First-principles data

1. intermetallic TiW3 [C2/m], uniaxial ε_[010] = +2%, ε⊥ = 0: PET-OMat-S (machine-learned potential) energy relative to the unstrained structure 6.638 meV/atom, uniaxial stress σ (positive in tension) 6.474 GPa
2. CuBiO2 [Immm], -2.25% biaxial strain in the (010) plane, other dimensions held: vdW-DF-C09 energy relative to the unstrained structure 11.69 meV/atom, direction-averaged in-plane stress σip (positive for tension) -5.332 GPa
3. InGaPAs [R3m], +1% (0001) biaxial strain: GFN1-xTB (tight binding) energy relative to the unstrained structure 1.709 meV/atom, direction-averaged in-plane stress σip (positive for tension) 1.105 GPa
4. niobium vanadium carbide (Nb3VC2) [P3m1], [0001]–[11-20] shear strain: +1.2%: PET-OMat-S (machine-learned potential) energy relative to the unstrained structure 0.301 meV/atom, shear stress component 0.655 GPa
5. zinc selenide (ZnSe) [P4/nmm], ε_biax = +3% in the (001) plane, all other strains zero: r2SCAN+D3(BJ) energy relative to the unstrained structure 11.89 meV/atom, direction-averaged in-plane stress σip (positive for tension) 2.668 GPa
6. Sn2SiGeO8 [Immm], -0.75% (001) biaxial strain: PET-MAD-S 1.6 (machine-learned potential) energy relative to the unstrained structure 2.699 meV/atom, direction-averaged in-plane stress σip (positive for tension) -5.636 GPa
7. In4PAs3 [P-43m], +1.6% [111] uniaxial strain: DFT (LDA) energy relative to the unstrained structure 1.944 meV/atom, uniaxial stress σ (positive in tension) 1.489 GPa
8. barium strontium titanium oxide (BaSrTi2O6) [Fm-3m], +0.5% [110] uniaxial strain: rigid-ion Morse (force field) energy relative to the unstrained structure 0.233 meV/atom, uniaxial stress σ (positive in tension) 1.195 GPa
9. zirconium niobium nitride (ZrNbN2) [I41/amd], +3% (001) biaxial strain: WC (remark: doubtful: it includes the strain energy of another functional's geometry) energy relative to the unstrained structure 22.80 meV/atom
10. PtNiSi2 [Pmn21], +1% uniaxial strain along [010], other dimensions held: SevenNet-0 (machine-learned potential) energy relative to the unstrained structure 0.945 meV/atom, uniaxial stress σ (positive in tension) 2.170 GPa
11. Pb2TiSnO6 [Fm-3m], +1% uniaxial strain along [110]: DFT-PBEsol energy relative to the unstrained structure 0.373 meV/atom, uniaxial stress σ (positive in tension) 1.265 GPa
12. InBNSb [R3m], +1.5% uniaxial strain along [11-20]: SevenNet-l3i5 (machine-learned potential) energy relative to the unstrained structure 0.589 meV/atom, uniaxial stress σ (positive in tension) 0.689 GPa
13. WMoS2Se2, 2D sheet, isotropic in-plane strain of +2.25%: GFN1-xTB (tight binding) energy relative to the unstrained structure 10.76 meV/atom, avg. in-plane σ2D (tension > 0) 2.369 N/m
14. CuPt-ordered InGaSb2 [R3m], -2.25% biaxial strain in the (0001) plane, other dimensions held: PET-OMat-S (machine-learned potential) energy relative to the unstrained structure 10.66 meV/atom, direction-averaged in-plane stress σip (positive for tension) -2.372 GPa
15. calcium aluminum hafnium oxide (CaAl2HfO6) [Imm2], -1.2% [100] uniaxial strain: PET-OMAD-S (machine-learned potential) energy relative to the unstrained structure 1.261 meV/atom, uniaxial stress σ (positive in tension) -3.435 GPa
16. lithium iridium rhenium oxide (Li2IrReO6) [R3], ε_biax = +2% in the (0001) plane, all other strains zero: DFT-PBEsol energy relative to the unstrained structure 7.414 meV/atom, direction-averaged in-plane stress σip (positive for tension) 6.467 GPa
17. intermetallic Ag2CuSn [P21/m], +2% (001) biaxial strain: DFT-PBEsol (remark: doubtful) energy relative to the unstrained structure 2.444 meV/atom
18. cadmium zinc oxide (CdZnO2) [Cm], -4.5% (001) biaxial strain: MACE-MPA-0 (machine-learned potential) energy relative to the unstrained structure 22.70 meV/atom, direction-averaged in-plane stress σip (positive for tension) -5.730 GPa
19. Ru2IrAg [Pmm2], +1% biaxial strain in the (001) plane, other dimensions held: PET-OMAD-S (machine-learned potential) energy relative to the unstrained structure 5.250 meV/atom, direction-averaged in-plane stress σip (positive for tension) 5.745 GPa
20. Li2TaNbS6 [R3], +1% biaxial strain in the (0001) plane: PET-OMat-S (machine-learned potential) energy relative to the unstrained structure 1.006 meV/atom, direction-averaged in-plane stress σip (positive for tension) 0.884 GPa
21. Ba2TiSnO6 [Fm-3m], +0.75% biaxial strain in the (110) plane: rigid-ion Morse (force field) energy relative to the unstrained structure 1.509 meV/atom, direction-averaged in-plane stress σip (positive for tension) 2.378 GPa
22. niobium oxide (NbO2) [C2/m], uniaxial ε_[001] = -4.5%, ε⊥ = 0: PET-OMAD-S (machine-learned potential) energy relative to the unstrained structure 23.78 meV/atom, uniaxial stress σ (positive in tension) -13.32 GPa
23. cesium thallium titanium fluoride (CsTlTiF6) [P3m1], -3% [11-20] uniaxial strain: PET-OMat-S (machine-learned potential) energy relative to the unstrained structure 1.283 meV/atom, uniaxial stress σ (positive in tension) -0.687 GPa
24. CdZnSSe [P3m1], -1.6% [0001] uniaxial strain: DFT-PBEsol energy relative to the unstrained structure 1.875 meV/atom, uniaxial stress σ (positive in tension) -1.472 GPa
25. rubidium zirconium bromide (RbZrBr3) [P63/mmc], [1-100]–[11-20] shear strain: +4.5%: PET-OMat-S (machine-learned potential) (remark: doubtful: the cells may differ in a second way, such as a distortion that only some of them made, so their differences needn't come from the stated change) energy relative to the unstrained structure -6.897 meV/atom, shear stress component 0.208 GPa
26. magnesium mercury sulfide (MgHgS2) [R3m], +1.5% (0001) biaxial strain: PET-MAD-S 1.6 (machine-learned potential) energy relative to the unstrained structure 3.033 meV/atom, direction-averaged in-plane stress σip (positive for tension) 1.363 GPa
27. SrTiO3 [Amm2], -3% uniaxial strain along [001]: DFT-PBEsol energy relative to the unstrained structure 9.480 meV/atom, uniaxial stress σ (positive in tension) -8.750 GPa
28. Ta3Nb3CN2 [P3m1], ε_biax = -2.25% in the (0001) plane, all other strains zero: MACE-MPA-0 (machine-learned potential) energy relative to the unstrained structure 27.89 meV/atom, direction-averaged in-plane stress σip (positive for tension) -15.92 GPa
29. TiSiO4 [Cmmm], -1.5% (001) biaxial strain: DFT-PBEsol energy relative to the unstrained structure 6.376 meV/atom, direction-averaged in-plane stress σip (positive for tension) -7.325 GPa
30. Janus SnSSe, ε_biax = +1.6% in the (0001) plane, all other strains zero: PBE+D3 energy relative to the unstrained structure 5.259 meV/atom, direction-averaged in-plane stress σip (positive for tension) 2.041 GPa
31. Cu3PTe4 [I-42m], ε_biax = +2% in the (100) plane, all other strains zero: MACE-MPA-0 (machine-learned potential) energy relative to the unstrained structure 6.625 meV/atom, direction-averaged in-plane stress σip (positive for tension) 1.939 GPa
32. tin lead germanide (SnPbGe2) [P-4m2], -1.5% (110) biaxial strain: PW91 energy relative to the unstrained structure 2.745 meV/atom, direction-averaged in-plane stress σip (positive for tension) -0.952 GPa